Computed values

DFT (r2SCAN) predicts that the (100) surface of Mg3Zn2 [Immm] (4.4 Å film) (remark: doubtful) has a density of states within about 0.2 eV of the Fermi level of 0.378 states/eV per atom.
r²SCAN+rVV10 predicts that As substituting for Ge (site 1 of 3) in ZrTiNi2Ge4 [P4mm] (1 in 16) has a substitution energy of -0.41 eV.
r²SCAN+rVV10 gives a Ti4RuFe3(110) slab [No. 123] (thickness t = 8.4 Å) a work function of 4.70 eV.
HISS gives FrLuS2 [No. 166] a theoretical band gap of 3.33 eV.
DFT (r2SCAN) gives a RaAgPoF(100) slab [No. 129] (thickness t = 4.7 Å) a surface energy of 0.38 J/m2.
AM05 predicts that a neutral Ge self-interstitial in SnGe4O9 [No. 5] (supercell size: 28 atoms, reference: pure elements) (remark: doubtful: it includes the strain energy of another functional's geometry) has a defect formation energy of 1.34 eV.
PET-OMat-S (machine-learned potential) gives a neutral Sc-on-Al antisite defect (next to 8 Al and 4 Ti) in ScTiAl6 [No. 123] (supercell size: 32 atoms, reference: pure elements) a defect formation energy of 0.31 eV.
DFT (r2SCAN) gives a neutral O self-interstitial in delafossite YbAgO2 (28-atom simulation cell) (remark: doubtful) a density of states within about 0.4 eV of the Fermi level of 2.278 states/eV per atom.
DFT (r2SCAN) gives Ag substituting for Pd in Sc4PdNi3 [R-3m] (1 in 4) a density of states within about 0.4 eV of the Fermi level of 0.659 states/eV per atom.
PET-OMat-S (machine-learned potential) gives InAl2GaP3As [Pm] a shear modulus (Hill average) of 40.04 GPa, a Young's modulus (Hill average) of 101.0 GPa, an energy of mixing from InGa3P3As and InAl3P3As in the Pm structure of -3.127 meV/atom, a Poisson's ratio (Hill average) of 0.261, a Vickers hardness (empirical estimate) of 6.046 GPa and a longitudinal speed of sound in a polycrystal of 5.786 km/s.
HSE12 gives a neutral Pd-on-Te antisite defect in MgPd5Te [No. 123] (28-atom simulation cell) a density of states within about 0.4 eV of the Fermi level of 0.337 states/eV per atom.
Measurements on GeS (Pnma) find a formation enthalpy of -69 kJ/mol (orthorhombic). DFT (LDA) gives orthorhombic GeS [No. 62] (remark: doubtful: it includes the strain energy of another functional's geometry) an energy of formation of -0.36 eV/atom.
DFT (LDA) predicts that a SrZrPd2(110) slab [No. 123] (thickness t = 4.8 Å) (remark: doubtful) has a density of states within about 0.2 eV of the Fermi level of 0.629 states/eV per atom.
DFT (r2SCAN) predicts that F at the C position in HfZrCS [No. 187] (1-in-8 replacement) has a substitution energy of 0.24 eV.
r²SCAN+rVV10 predicts that Fe at the Mn position in TiVCrMn [No. 99] (1-in-8 replacement) has a density of states within about 0.4 eV of the Fermi level of 1.038 states/eV per atom.
DFT (PBEsol) gives Al substituting for Co in ZrCo4Au [F-43m] (1 in 16) a substitution energy of -0.90 eV.
sX-LDA predicts that a two-dimensional structure of WSTe [No. 6] (layer number N = 1) has a theoretical band gap of 1.40 eV.
hybrid DFT (HSE06) predicts that Mg2ScZn9 [No. 12] has a density of states within about 0.4 eV of the Fermi level of 0.274 states/eV per atom.
DFT (PBEsol) gives Mg5ZnO6 [No. 123] a theoretical widest gap near the Fermi level of 2.775 eV and a theoretical gap between filled and empty levels of 2.775 eV.
DFT (r2SCAN) predicts that the (11-20) surface of PdNiF6 [R-3] (4.9 Å film) has a largest spin moment on one atom of 1.706 μB.
DFT (LDA) gives Hg at the Zn position in PtAu2Zn [No. 99] (1-in-8 replacement) a density of states within about 0.4 eV of the Fermi level of 0.308 states/eV per atom.
hybrid DFT (HSE06) gives a neutral O interstitial in Ba2VPO7 [Cm] (33-atom cell, from the pure elements) a defect formation energy of 0.87 eV.
DFT (PBEsol) gives F substituting for O in Eu2OI2 [Ibam] (1 in 6) a substitution energy of 0.37 eV.
DFT (r2SCAN) predicts that a Co2Pt4CuAl(010) slab [No. 8] (thickness t = 6.8 Å) has a work function of 4.75 eV.
DD-r²SCANH predicts that Mg substituting for Cu in Cu2MnZrS4 [Fmm2] (1 in 8) has a theoretical gap between filled and empty levels of 0.844 eV, a net spin moment of the cell of 1 μB and a largest spin moment on one atom of 4.239 μB.
r²SCAN+SOC predicts that HfNb2B4 [No. 71] has a theoretical band gap of 0.00 eV.
hybrid DFT (HSE06) gives a (111) film of PdIn2 (about 7 Å thick, with Al for the outermost In) a theoretical band gap of 0.00 eV.
SevenNet-0 (machine-learned potential) predicts that a CeCoC2(010) slab [No. 9] (thickness t = 10.4 Å) has a surface energy of 1.27 J/m2.
DFT (PBEsol) gives Te at the Cu position in SrCu2O2 [No. 141] (1-in-12 replacement) a substitution energy of 0.65 eV.
hybrid DFT (HSE06) predicts that Si4CSnGe2 [Cm] (remark: doubtful: the cell and its end members may not have kept one structure) has an energy of mixing from Si4CGe3 and Si4CSn3 in the Cm structure of 72.93 meV/atom.
DFT (LDA) gives a neutral Ta-on-Mo antisite defect in VMo2TaS8 [No. 44] (supercell size: 24 atoms, reference: pure elements) (remark: doubtful: it includes the strain energy of another functional's geometry) a defect formation energy of -0.52 eV.
PET-OMat-S (machine-learned potential) predicts that Ta5VCo10 [No. 71] has a shear modulus (Hill average) of 73.29 GPa, a Young's modulus (Hill average) of 198.3 GPa, a highest zone-centre vibration of the computed cell of 275.6 cm⁻¹, an energy of mixing from V3Co5 and Ta3Co5 in the Cmmm structure of -12.92 meV/atom, a Poisson's ratio (Hill average) of 0.353 and a longitudinal speed of sound in a polycrystal of 5.097 km/s.